Calculated properties

| compound | symmetry | system | method | remark | result |
|---|---|---|---|---|---|
| WC | P-6m2 | He trapped at a vacancy of W, He next to 6 C and 8 W | RPBE on rescaled r2SCAN geometries | not checked against measurements | binding energy of interstitial helium to the vacancy excluding ZPE (positive for attraction) 4.06 eV; He–vacancy binding energy (relative to interstitial He, positive for attraction, with r2SCAN ZPE correction) 4.08 eV |
| clean Ge(001)-2×1 | - | reaction Si2H6(g) → Si2H5* + H* (dissociative adsorption) at neighbouring atoms of two dimers in one row (bare Ge and bare Ge), 2.56 nm² cell | RPBE//r2SCAN+rVV10 | not checked against measurements | E_ads before reaction (negative = bound) 0.24 eV; reaction energy ΔE, separated reactants → product -0.52 eV |
| Si₀.₅Ge₀.₅(100)-(2×1):Cl (one Cl per dimer atom) | - | etch step (*Si)2SiCl2 + HCl(g) → (*Si)SiCl3 + *SiH (HCl breaking the Si-Si back bond; once the site has reacted with 1 Cl2), Si site with initial bond lengths Si–Cl 2.04 and 2.06 Å, Si–Si 2.33 and 2.33 Å, cleavage of the 2.33 Å bond, 1.22 nm² surface cell | r2SCAN+rVV10 | includes the strain of a crowded layer; one random arrangement of the alloy | vibrational zero-point correction to ΔE‡ with respect to the pre-reaction adsorption complex -0.08 eV; zero-point energy difference, transition state minus isolated reactants -0.06 eV; ZPE correction to the reactant adsorption energy 0.03 eV; ZPE(product) − ZPE(separated reactants) 0.07 eV |
| A-La₂O₃ | - | Al replacing La paired with N replacing O, charge +4, at a 4-fold site of O, C1 symmetry, local vibrational mode: the 2nd highest of 6, an asymmetric O-N-O stretch | RPBE at r2SCAN's lattice | its lab check passed, but had no case like this | harmonic frequency ω 902 cm^-1 |